DFT results

formula  case  theory  remark  calculated E<sub>gap</sub> (counting any defect levels) [eV]
monoclinic (P21/c) ZrO2 with Pb on 9.38% of the cation sites and compensating vacancies on 4.69% of the O sites  stress-free, one quasi-random Zr29Pb3O61 cell  r2SCAN+rVV10  not checked against measurements  3.19